## HfTiO4 in Pc
PW91 results
volume per atom: 11.0 Å3/atom

## Ga5AlSb6 in R3
PET-OMat-S (machine-learned potential) results
c44: 23.79 GPa
polycrystalline Poisson's ratio ν (Hill average): 0.243
empirical Vickers hardness estimate: 4.152 GPa
polycrystalline longitudinal elastic wave velocity v_l: 3.989 km/s
polycrystalline transverse sound velocity: 2.325 km/s
elastic Debye temperature θ_D: 246.8 K